According to Boltzmann equation in the hybrid HSE06, Rb3LaSb2O6 (P-3m1) (temperature: 300) has a mean lattice thermal conductivity at 300 K by the Boltzmann equation in HSE06 of 1.35 W/(m K), a lattice thermal conductivity in its worst direction at 300 K by the Boltzmann equation in HSE06 of 0.76 W/(m K), a ratio of the best direction's lattice thermal conductivity to the worst's at 300 K by the Boltzmann equation in HSE06 of 2.17, a mean width of the phonons, as a share of their frequency, at 300 K by the Boltzmann equation in HSE06 of 4.55 % and a share of the lattice thermal conductivity that is tunnelling between modes at 300 K by the Boltzmann equation in HSE06 of 14.76 %. At the Boltzmann equation in the hybrid HSE06 level, Gd2Cl3 (C2/m) (temperature: 300) (remark: without scattering by spins) shows a mean lattice thermal conductivity at 300 K by the Boltzmann equation in HSE06 of 2.76 W/(m K), a lattice thermal conductivity in its worst direction at 300 K by the Boltzmann equation in HSE06 of 0.76 W/(m K) and a ratio of the best direction's lattice thermal conductivity to the worst's at 300 K by the Boltzmann equation in HSE06 of 6.37.